With rev-vdW-DF2//r2SCAN+rVV10, we obtain for the reaction Hf(SCH3)2* + 2 Cl* → Hf vacancy + HfCl2(SCH3)2(g) at a top Hf atom (originally bonded to 4 O and 3 Cl) on Cl-terminated m-HfO₂(-111) (9.2 Cl nm⁻²) (surface unit cell of 1.31 nm²) (remark: not checked against measurements; includes the strain of a crowded layer; may include a rearrangement of the surface) a ΔE_des of the etch product of 2.03 eV.